First-principles data

Cu3AsSeS3 (Cm)
functional: DFT (r2SCAN)
absorption of a small sphere in water (400 to 700 nm): 10 μm²/μm³
absorption of a small sphere in water (700 to 1350 nm): 6.9 μm²/μm³